Computed values

According to HSE06-D3(BJ)//r²SCAN+rVV10, the etch step (*O)3Si(OH) + HF(g) + H2O(g) → (*O)3SiF + H2O(g) + H2O(g) (HF replacing OH, with H2O as the proton's relay) on amorphous SiO$_2$ surface with OSiMe3 and OH coverages of 2.1 and 2.1 nm⁻², respectively (scission of the 1.62 Å bond at the Si with starting Si-O bonds of 1.60, 1.61, 1.62 and 1.65 Å, in-plane cell area 1.45 nm²) (remark: r2SCAN+rVV10 missed its lab check on barriers; one patch of a glass that a learned potential made; one site of one small amorphous model) has a barrier height ΔE‡ above the adsorbed pre-reaction complex of 0.93 eV, a barrier height relative to the separated reactants of -0.18 eV, an E(TS) − E(adsorbed products) of 0.89 eV and an overall energy barrier (largest increase from any state to a subsequent one, including desorption) of 1.12 eV. At the r²SCAN+rVV10 level, the etch step (*Si)2SiI2 + I2(g) → (*Si)SiI3 + *SiI (I2 breaking the Si-Si back bond; once the site has reacted with 1 HI) on H-terminated Si(111) (one H per surface Si atom) (lateral cell size: 1.15 nm²) (remark: this method missed its lab check on barriers; a lower path may exist; other bonds change too; the saddle covers only part of the step) shows a barrier height ΔE‡ above the adsorbed pre-reaction complex of 2.01 eV, a barrier height relative to the separated reactants of 1.45 eV, a reverse activation energy from an intermediate of 0.30 eV and an overall activation energy (maximum energy increase from any state to any subsequent state) of 2.01 eV.